amorphous InGaZnO4 (cooled at 270 K/ps), Ga atom (bonded to 4 O; 3.45 Å from the defect) at an O vacancy holding two H (charge +2; as one H on metal and a hydroxyl; the missing O was bonded to 2 Ga and 1 Zn; nearest metals Ga at 1.8 Å, Zn at 1.9 Å, Ga at 2.4 Å, In at 2.8 Å and Zn at 3.6 Å) by LAK on r2SCAN geometries (remark: such values missed their lab check; a learned potential made the glass; includes a lasting rearrangement of the glass) → ⁷¹Ga quadrupole coupling C_Q (eQV_zz/h) -23.1 MHz